DFT results

rev-vdW-DF2 predicts that Mo(N(CH3)2)4 adsorbed on Si-terminated tetragonal MoSi2(112) precovered with 1.2 N(CH3)2 per nm² (1.65 nm² cell) has a shortest interfacial Mo–Si bond, adsorbate Mo to surface Si of 2.60 Å, a shortest interfacial N–Si bond, adsorbate N to surface Si of 1.82 Å, a longest Mo-N bond length in the adsorbate of 2.49 Å and a longest C-N bond length in the adsorbate of 1.49 Å.